Calculated properties

NbFeIrAl(110) (F-43m, cubic), film thickness 6.4 Å | HSE06 (remark: doubtful: it includes the strain energy of another functional's geometry) | surface energy per unit area 1.8 J/m^2